compound, case, theory, remark, initial-state oxygen 1s core-electron binding energy minus its mean value in the film without defects [eV], "O 1s BE shift (initial state only, same atom, defective minus pristine) [eV]"
glassy InGaZnO4, "O atom (bonded to 2 In, 1 Ga and 1 Zn; 3.93 Å from the defect) at interstitial H (charge -1; as a hydroxyl; nearest metals Ga at 2.4 Å, Ga at 2.5 Å, Zn at 2.8 Å, Ga at 2.9 Å and Ga at 3.1 Å)", r²SCAN, "not checked against measurements; a learned potential made the glass; metals trap two of the electrons, and in HSE06 such forms are almost never as stable as charge +1; without the cell's charged background, about 0.2 eV higher per unit of positive charge; with the core hole its sign may differ", 0.48, 0.08